Computed values

Formula; Space group; Theory; Result
Cl4 O1 Os1 Rb1; C2/m, No. 12; r2SCAN+rVV10; electron effective mass 7.20 m_e
In2 Ni1 O6 Pb1; R3, No. 146; DFT-HSE06; magnitude of the largest Ni magnetic moment within atomic spheres 1.72 Bohr magnetons
La2CoIr3Ge4; P-4m2; DFT-r2SCAN; ΔH_f -0.76 eV/atom
Ti4Sn2N; I4/mmm; DFT-r2SCAN; ΔH_f -0.81 eV/atom